DFT results

r2SCAN+rVV10 gives a t-Hf₀.₅Zr₀.₅O₂ (110) slab in vacuum (P42/nmc, 6 cation layers) (indexed with a = 3.6 Å, b = 3.6 Å, c = 5.2 Å, alternating Hf/Zr layers, coverage of 1 HF per 26 Å² surface cell on each side) (remark: not checked against measurements; the bare film is only metastable; it may have no barrier to the lower form; only metastable) an energy change from the bare film (per HF taken up, negative if favorable) of -2.539 eV.

r2SCAN on r2SCAN+rVV10 geometries gives a freestanding ZrO₂ membrane with (001) faces and 2 cation layers, derived from the monoclinic P21/c polymorph (2 H₂O(ads) per side per cell, cell area 27 Å²) (remark: the same calculation in r2SCAN+rVV10 missed its lab check; the bare film is only metastable) an energy change from the bare film (per H2O taken up, negative if favorable) of -1.592 eV.

LDA on r2SCAN+rVV10 geometries predicts that an unsupported 8-cation-layer (011) slab cleaved from ferroelectric o-HfO₂ (Pca21) (polar c axis, 1×2 supercell, 1 F⁻ adsorbed on the positive surface and as many O replaced by F on the negative surface per 74 Å² cell) (remark: not checked against measurements; includes the effect of the field from its faces' net charge; the bare film is only metastable) has an energy change from the bare film (per pair of charges put on the faces, taking up HF and giving off H2O, negative if favorable) of -4.427 eV.